Calculations on CaCu2GeTe4 (space group Ama2) with DFT (r2SCAN) yield a DOS within ~0.4 eV of EF of 0.477 states/eV per atom.
Calculations on CoBa2B2O6 (space group R-3m) (under biaxial strain of +2.4% in the (0001) plane) with mBEEF (remark: doubtful: the average over energy may be far from the value at the Fermi level itself, and can even change the other way) yield a DOS within ~0.4 eV of EF of 0.254 states/eV per atom.
With DFT (r2SCAN), we obtain for Pb2RuCaO6 (space group R3) (R3 configuration, 71% heteroatomic pairs) a DOS within ~0.4 eV of EF of 0.205 states/eV per atom, a DOS spin polarization near EF of 44.08 %, a maximum site-projected spin moment of 1.510 Bohr magnetons and an energy measured from that of the R-3 ordering with an unlike-pair fraction of 57% of 61.28 meV/atom.
Calculations on Ga2Sb4N3P3 (space group P3m1) (on the lattice of Ga2Al4N3P3) with GAM yield a DOS within ~0.4 eV of EF of 0.286 states/eV per atom.
Calculations on Ni8IrTa2 (space group C2/m) with BLYP yield a DOS within ~0.4 eV of EF of 0.998 states/eV per atom.
With DFT (PBEsol), we obtain for spinel cobalt ferrite (under an applied pressure of 3 GPa) (remark: doubtful: two programs disagree under PBEsol) a DOS within ~0.4 eV of EF of 0.794 states/eV per atom and a DOS spin polarization near EF of -92.55 %.
With DFT (LDA), we obtain for Cu2SnIn (space group P-3m1) (P-3m1 configuration, 75% heteroatomic pairs) a DOS within ~0.4 eV of EF of 0.329 states/eV per atom and an energy measured from that of the P-3m1 ordering with an unlike-pair fraction of 50% of -1.521 meV/atom.
Calculations on Sb3Ga3N5As (space group P3m1) with DFT (PBEsol) yield a DOS within ~0.4 eV of EF of 0.238 states/eV per atom.